## Al3Sc (Pm-3m), randomly placed Zn atoms on Al sites, 5.8 per 100 lattice sites, or 8% of the Al sites
DFT-PBEsol results
density of states at the Fermi level: 0.32 states/(eV atom)

## RhSi (#198), free-standing [100] nanowire (d = 1.69 nm), 82-atom Rh41Si41 repeat unit
PBEsol on rescaled r2SCAN geometries results
remark: partly reconstructed from the ideal cut
density of states at the Fermi level: 0.345 states/(eV atom)

## TiSi2 (Cmcm), free-standing 1.14 nm thick (110) film, 20 atomic layers, both faces Si-terminated and cut 0.40 Å above the next Si layer
RPBE on rescaled r2SCAN geometries results
density of states at the Fermi level: 0.492 states/(eV atom)

## Ta54N36O10 in the amorphous state, amorphized by a melt-quench cycle
DFT-PBEsol results
remark: a learned potential made the glass
N(EF): 0.38 states/(eV atom)